Calculated properties

Task: estimate the Boltzmann equation in r2SCAN result for Pa2HfSiN2 in No. 141 (temperature: 300) (remark: without scattering by electrons; metallic, and in good metals electrons carry most of the heat; the lattice part leaves out scattering by electrons, so may be too high).
Answer: isotropic average of the lattice thermal conductivity tensor at 300 K (Boltzmann transport, r2SCAN meta-GGA) 39.80 W/m-K